First-principles data

r2SCAN+rVV10 run on F-covered Rh(100) at a coverage of 7.0 F atoms/nm², starting from the clean surface, 1.15 nm² slab cell (remark: from a provisional projection; its electronic state is in doubt) finished: back-bond strength as mean ICOHP before modification, Rh–Rh bonds that stay intact at surface Rh bonding to 1 added F = -1.33 eV, post-modification mean ICOHP of surviving Rh-Rh back bonds at surface Rh bonded to 1 added F = -1.23 eV